Simulation summary

HSE06 gives an O atom (bonded to 1 H at 0.96 Å, 2 Hf at 2.21 to 2.37 Å and 1 Zr at 2.29 Å; bonded to the added H; 4.5 Å into the orthorhombic Hf0.5Zr0.5O2 from the interface) at interstitial H (charge +1; 3.9 Å into the orthorhombic Hf0.5Zr0.5O2 from the interface) in a stack of o-phase Hf0.5Zr0.5O2(100) on an amorphous SiO2 layer (remark: one small model of the interface; the alloy is an ordered stand-in) a ground-state intrinsic atomic orbital (IAO) charge on the oxygen atom of -0.75 e.
HSE06 predicts that a palladium dopant on a silicon site in hafnium orthosilicate (No. 141) (each chemical potential set to the energy per atom of the pure element) (remark: a hybrid suits this metal reservoir poorly; not checked against measurements) has a formation energy at the VBM for charge state -3 of 22.65 eV and a formation energy at the VBM for charge state -4 of 28.57 eV.
r2SCAN with semicore states predicts that an O atom (bonded to 2 In, 1 Ga and 1 Zn at 2.01 to 2.23 Å) in amorphous In-Ga-Zn oxide (In:Ga:Zn = 1:2:1) (defect-free, quenched sample 7) (remark: such values missed their lab check; a learned potential made the glass) has an electric quadrupole coupling constant C_Q of the O-17 nucleus of -2.05 MHz.
harmonic transition-state theory on rev-vdW-DF2 predicts that the reaction SiFCH3* → SiCH3* + F* on Mo/Si-terminated tetragonal MoSi2(110) (remark: this method missed its lab check on barriers) has a log10 k_fwd (s⁻¹) at 200 °C of 6.9, a log10 k_fwd (s⁻¹) at 300 °C of 7.8, a log10 k_fwd (s⁻¹) at 400 °C of 8.5 and a common logarithm of the rate constant of the back reaction in s⁻¹ per site, at 300 °C and unit coverages of 8.2.
ωB97M-V/SMD//B3LYP-D4 with 12 explicit outer waters and a learned potential's vibrations predicts that the aqueous conversion of [Hf(HPO4)2(OH)(H2O)2]⁻ (pentagonal bipyramidal, singlet, ligand bound by 4 phosphoryl O, protonated at phosphoryl O ×2) to [Hf(HPO4)(H2PO4)(OH)2(H2O)4]⁻ (dodecahedral, singlet, ligand bound by 2 phosphoryl O, protonated at phosphoryl O ×3) (balanced by liquid water; ligand, in any protonation state: phosphate) (remark: not checked against measurements; unsure by about 10 kJ/mol) has a standard Gibbs energy difference (products − reactants) at 25 °C of 21.0 kJ mol⁻¹.
r2SCAN+rVV10 on rev-vdW-DF2 geometries gives an ordered monolayer of the alcohol C12H26O (R-OH → RO* + H*, R = dodecyl, H* on a surface anion) on unpassivated (110) face of rutile-structured GeO2 (molecules packed at 2.8 per nm², 1 to a cell) (remark: this kind of calculation missed its lab check; sensitive to the slab's thickness; such changes were mostly too negative) a work function shift relative to the uncoated surface, from the vacuum potential step in the absence of band bending of -1.62 eV.
RPBE//rev-vdW-DF2 predicts that HCOOH* dissociation into CHOH* + O* on the Ir(211) surface at an acac coverage of 1.6 nm⁻² (1.82 nm² cell, acac: acetylacetonate) (remark: the layer rearranges into a lower form than its reference; the layer has a lower arrangement that the search missed; counts from the reactant's rearranged layer; the top may be too high, as its layer is in a higher form than the reactant's; the search may have missed a lower arrangement of the layer) has an activation barrier relative to the adsorbed reactant of 0.82 eV.
RPBE//r2SCAN+rVV10 predicts that the ligand transfer F* + B(CH3)3 → CH3* + BF(CH3)2, which hands CH3 to a top Ga atom (originally bonded to 5 F) on fivefold site on the (01-12) surface of GaF3 (simulation cell with a 2.01 nm² cross-section parallel to the surface) (remark: r2SCAN+rVV10 missed its lab check on barriers; a lower path may exist; a more strongly bound state lies off this path) has an effective activation energy E_a,eff (largest uphill climb from any state to a later one, desorption included) of 0.67 eV.
r2SCAN ΔSCF on r2SCAN+rVV10 geometries predicts that a C atom (in C2HF3O2; bonded to 3 F and C) of reacted CF3COOH (inserted into a surface Si-N bond) on a-Si2N2O carrying 1.7 NH2, 3.4 OH and 3.4 NH groups per square nanometre (areal coverage of 0.85 per square nanometer) (remark: its lab check passed, but had no case like this; one small patch, and a learned potential made the glass; the surface is metastable, as it has a lower form; other products may be lower) has an E_B(C 1s) (adsorbate-free surface E_vac = 0, calibrated to one experimental line) of 297.25 eV.
HISS predicts that a Si dangling bond (backed by two Si and one Ge, a centre of the Pb family) near the interface of SiO2/Si0.5Ge0.5(001) strained to Si (0.9 Å into the Si0.5Ge0.5 from interface 1, total charge -1, reaction: Si-H + H in a bond of the channel → bare Si + H2) (remark: one path at one site in one model; the bonds that change differ from those named; the products have a lower arrangement; the same calculation in HSE06 missed its lab check) has an energy of the transition state relative to the final state of 0.87 eV and a ΔE_rxn of 0.24 eV.
r2SCAN with HSE06 band edges gives the titanium interstitial in InAl3As4 (No. 215) (chemically ordered alloy) (remark: a lower state may be missing; such peaks were too low in GaN) a peak emission energy E_em for electron capture at charge +2 (if radiative) of 1.34 eV.
r2SCAN+rVV10//rev-vdW-DF2 predicts that the reaction RhCl3* + Si* → RhCl2* + SiCl* on Si-terminated MnP-type RhSi(011) (axes b < a < c) precovered with 12.6 Si per nm² (1.58 nm² cell) (remark: the same calculation in rev-vdW-DF2 missed its lab check on clean surfaces' barriers; the barrier may be too high, as the path starts above the reactants' lowest state; the surface itself rearranges; the layer rearranges into a higher form than its reference, and a lower one may exist; the search may have missed a lower arrangement of the layer; the clean surface's value is doubtful; further bonds break past the saddle) has a transition-state energy relative to that on the clean surface, both referenced to the gas phase of 1.10 eV.
r2SCAN+rVV10 predicts that SiMe3Cl adsorbed on Si(111), with one OH on each top Si atom (adsorbed as the whole molecule, 0.87 per square nanometre) (remark: an idealized termination) has a net atoms-in-molecules (Bader) charge on the adsorbate of 0.02 e and a change in vacuum level on adsorption of -0.26 eV.
optB88-vdW on rev-vdW-DF2 geometries predicts that an ordered monolayer of the carboxylic acid C12H24O3 (R-COOH → RCOO* + H*, R = 11-hydroxyundecyl, H* on a surface anion) on unpassivated (110) face of rutile-structured SnO2 (remark: this kind of calculation missed its lab check; sensitive to the slab's thickness; at one density or more, not every molecule is bonded to the surface; at one density or more, protons moved, so the layer isn't quite the equation's product) has a surface density that minimises the energy per adsorbed molecule (2.33, 3.11 and 4.66 compared) of 2.33 molecules/nm².
r2SCAN+rVV10//rev-vdW-DF2 predicts that SiH3CH2CHCH2(a) → SiH2CH2CHCH2(a) + H(a) on CoSi2(110)-Co/Si (remark: the same calculation in rev-vdW-DF2 missed its lab check; it probably has a faster way to split; the saddle is mainly another motion than the bond's breaking) has an activation barrier relative to the adsorbed reactant of 0.55 eV and an apparent activation energy relative to the gas-phase reactant of -0.98 eV.
G0W0@ωB97X-D3(BJ)//ωB97X-D3(BJ) gives gaseous RhOCl (name: chlorooxorhodium) (remark: not checked against measurements) a binding energy of occupied level 7 counted down from the HOMO, degenerate levels counted once of 12.1 eV, a binding energy of occupied level 8 counted down from the HOMO, degenerate levels counted once of 12.5 eV, a binding energy of occupied level 9 counted down from the HOMO, degenerate levels counted once of 12.6 eV, a binding energy of occupied level 10 counted down from the HOMO, degenerate levels counted once of 13.1 eV, a binding energy of occupied level 11 counted down from the HOMO, degenerate levels counted once of 13.6 eV and a binding energy of occupied level 12 counted down from the HOMO, degenerate levels counted once of 14.4 eV.
harmonic transition-state theory on RPBE//rev-vdW-DF2 gives the reaction CH3CH2CH2CH3* → CH3CH2CH2CH2* + H* on Si-terminated TiSi(210) (axes b < c < a) (remark: the reactant is unbound in this method, so this means little) a log10 k_fwd (s⁻¹) at 200 °C of -0.9, a log10 k_fwd (s⁻¹) at 300 °C of 1.4 and a log10 k_fwd (s⁻¹) at 400 °C of 3.0.
r2SCAN gives a zirconium–oxygen divacancy in HZO (No. 7) (O site, 1 Hf + 2 Zr neighbours at a mean 2.11 Å, net moment 1 μB at charge -1 and 0 μB at charge -2) (remark: one charge is never the lowest (negative U); the host also self-traps holes; such energies were too low in their lab check) a vertical photoionisation energy for hole release from charge state -1 of 2.04 eV.
ωB97M-V/SMD//B3LYP-D4 gives the aqueous Si-Si bond oxidation reaction SiH2(SiH3)-SiH3 + H2O2 (cluster model of silicon) (no further explicit waters, etchant at 1 mol/L, one-step oxidation) (remark: this method missed its lab check) a gas-phase electronic contribution to the activation free energy at 25 °C of 173.8 kJ mol⁻¹, a solvation contribution to the Gibbs free energy of activation (implicit solvent, 25 °C) of -60.0 kJ mol⁻¹, a zero-point component ΔE_ZPE of the Gibbs activation energy at 25 °C of 5.9 kJ mol⁻¹, a thermal enthalpy contribution to the Gibbs free energy of activation at 25 °C of -0.1 kJ mol⁻¹ and an entropic contribution (−TΔS‡) to the Gibbs free energy of activation at 25 °C of 38.6 kJ mol⁻¹.
r2SCAN+rVV10//rev-vdW-DF2 gives the reaction 9 Cu(P(CH3)3)Cp(g) + 15/2 [AlH(CH3)2]2(g) → Cu9Al4(s) + 3 Al(CH3)2Cp(g) + 8 Al(CH3)3(g) + 6 CpH(g) + 9 P(CH3)3(g) + 9/2 H2(g) (remark: this method missed its lab check, putting depositions too far uphill) an electronic energy of reaction of -1.29 eV, a free energy change of the reaction at 200 °C, 1 bar of each gas of -11.01 eV, a free energy change of the reaction at 300 °C, 1 bar of each gas of -12.90 eV and a free energy change of the reaction at 400 °C, 1 bar of each gas of -14.76 eV.
LDA predicts that ZrO2 (polar orthorhombic, No. 29) doped with Sr and Nb on 3.12% and 6.25% of the cation sites respectively (fully relaxed, one Zr29Nb2SrO64 special quasirandom structure (SQS), single-domain, x_1 along the long axis and x_3 along P, with P referenced to fluorite) (remark: not checked against measurements) has a piezoelectric stress constant e33 of -1.80 C/m2, a piezoelectric stress constant e31 of -1.37 C/m2, a piezoelectric stress constant e32 of -1.73 C/m2, a piezoelectric stress constant e15 of -0.17 C/m2 and a piezoelectric stress constant e24 of 0.84 C/m2.
r2SCAN+rVV10 predicts that the band of the bend of CH bonded to two C and Hf (the 5th highest in wavenumber of 6 such; 4 modes per cell) at the reacting site before the step O-Hf(C5H5)2Cl* + H2O → O-Hf(C5H5)2(OH)* + HCl (earlier: HfCp2Cl2 binds at O-H and loses Cl as HCl) on hydroxylated α-cristobalite SiO2(101) (single silanols, 4.9 OH/nm²) (cell covering 1.6 square nanometres) (remark: not checked against measurements) has an I_IR per cell (E ⊥ surface) of 46 km/mol.
PBEsol on HSE06 geometries gives a manganese dopant on a silicon site in 3C-silicon carbide (No. 216) (polytype: 3C, defect charge: -2, total spin: 5/2, approx. defect point group: Td) a summed spin population Σρ(C) of 0.59 electrons, a summed spin population Σρ(Mn) of 3.45 electrons and a summed spin population Σρ(Si) of 0.96 electrons.
r2SCAN predicts that interstitial Mn in tetragonal BaTiO3 (P4mm) (remark: the perfect host is probably unstable at 0 K; a lower state may be missing) has a number of unpaired electrons per defect of charge +3 of 4, a number of unpaired electrons per defect of charge +2 of 3, a local magnetic moment on the Mn atom in charge state +3, within its PAW sphere of 3.46 Bohr magnetons and a local magnetic moment on the Mn atom in charge state +2, within its PAW sphere of 2.75 Bohr magnetons.